Calculated properties

DFT-HSE06 predicts that hexagonal Mg₄IrRhGe₂ (magnesium iridium rhodium germanide) (space group P6̄m2) has an enthalpy of formation of -0.58 eV per atom.